Simulation summary

crystal	system	functional	remark	ΔE$_{ads}$ for the molecularly adsorbed state (negative = stable) [eV]
bare W(110) surface	bis(acetylacetonato)dioxomolybdenum adsorbed on a full inhibitor layer of acetic acid (bound by AcOH → C2H3O2* + ½ H2; 7.4 per nm²), cell footprint 1.48 nm²	optB88-vdW//r²SCAN+rVV10	not checked against measurements	-1.01
O-covered TiN(111) (1 ML O in the sites the next N layer would occupy), 1/3 of the O carrying H	bis(acetylacetonato)dioxomolybdenum adsorbed, cell footprint 1.62 nm²	rev-vdW-DF2//r²SCAN+rVV10	not checked against measurements; includes a rearrangement of the surface	-1.31